When ZnInAsSe in R3m is calculated with G0W0@r2SCAN, the computed G0W0 band gap is 1.15 eV.
When GdSc₃S₆ in P2₁/m is calculated with DFT (r2SCAN), the mass density is 3.92 g/cm³, the signed distance to the hull of all other phases (positive above) is 17 meV per atom and the atomization energy per atom is 5.61 eV per atom.
When NbNi₄IrCuTe₂ in I4̄m2 is calculated with DFT (r2SCAN), the shear modulus of elasticity is 44 GPa and the elastic modulus is 117 GPa.
We ran DFT (r2SCAN) on MnPd₅Cd₄(001) in P2/m (remark: on the second side of (001), S next to Cd and Pd, H to Pd) and found that its r2SCAN dissociative adsorption energy of H₂S (adjacent fragments) is -0.83 eV.